yttrium scandium gallium nitride (Y₂ScGaN₄) (R3m, rhombohedral)
functional: PET-OMAD-S (machine-learned potential)
elastic constant C44: 77.56 GPa

BaPd₂PAs (P4/mmm, tetragonal)
functional: PET-OMAD-S (machine-learned potential)
elastic constant C44: 26.30 GPa

lithium magnesium mercury germanide (Li₄MgHg₂Ge) (R3m, rhombohedral)
functional: PET-MAD-S 1.6 (machine-learned potential)
elastic constant C44: 13.48 GPa

In₅P₃As₂ (R3m, rhombohedral)
functional: PET-OMat-S (machine-learned potential)
elastic constant C44: 25.60 GPa
Poisson's ratio (Hill average): 0.270
Vickers hardness (empirical estimate): 4.364 GPa
longitudinal speed of sound in a polycrystal: 4.330 km/s
transverse speed of sound in a polycrystal: 2.430 km/s
elastic Debye temperature: 266.0 K